Simulation summary

formula & symmetry & system & functional & result \\
\hline
tetragonal PtCo$_{3}$Al$_{4}$ & P4/mmm & under uniaxial strain of +1.5% in the [110] direction, other dimensions fixed & GGA-PBEsol & density of states within about 0.2 eV of the Fermi level 0.367 states/eV per atom; energy relative to the unstrained cell 2.801 meV/atom; uniaxial stress, positive in tension 4.918 GPa \\
monoclinic Zr$_{2}$Ta$_{2}$C$_{3}$ & C2/m & - & vdW-DF-cx & density of states within about 0.2 eV of the Fermi level 0.292 states/eV per atom \\
cubic CuSi & F$\bar{4}$3m & - & r²SCAN & density 4.141 g/cm³; mean distance to the nearest neighbour 2.285 Å; lattice constant a 5.277 Å; shortest distance from Cu to another atom 2.285 Å \\
trigonal InSnCu$_{2}$ & P$\bar{3}$m1 & ordering with P$\bar{3}$m1 symmetry, 50% of pairs unlike & BEEF-vdW & density of states within about 0.4 eV of the Fermi level 0.345 states/eV per atom \\
rhombohedral Pd$_{3}$NiSn$_{2}$Sb$_{6}$ & R$\bar{3}$ & +1.5% equibiaxial strain in (10$\bar{1}$0), other strain components zero & PET-MAD-S 1.6 (machine-learned potential) & energy relative to the unstrained cell 5.965 meV/atom; mean in-plane stress, positive in tension 2.734 GPa \\
rhombohedral Na$_{2}$ZrSeO$_{6}$ & R$\bar{3}$ & - & HSE & computed band gap 3.78 eV \\
Cd3HgSeTe3 & P3m1 & - & GGA-PBEsol & volume 32.8 Å³/atom \\
tetragonal La$_{2}$Ir$_{4}$GaPb$_{3}$ & P$\bar{4}$m2 & - & DFT-LDA & density of states within about 0.2 eV of the Fermi level 0.599 states/eV per atom \\